Computed values

Compound & Symmetry & System & Method & Result \\
\hline
TiPSe(001) slab & Immm, No. 71 & 12.0-Å-thick slab & GGA-PBEsol & average DOS within approximately ±0.2 eV of the Fermi level 0.449 states/eV per atom \\
CaSrO$_{4}$ & C2/m, No. 12 & - & SevenNet-0+D3(BJ) (machine-learned potential) & G$_{Hill}$ 31.40 GPa; Young's modulus (Voigt–Reuss–Hill average) 83.69 GPa; VRH Poisson's ratio 0.333; polycrystalline longitudinal sound velocity 5.736 km s⁻¹; transverse acoustic velocity v$_{T}$ in polycrystalline form 2.872 km s⁻¹; elastic-constant Debye temperature T$_{D}$ 398.6 K \\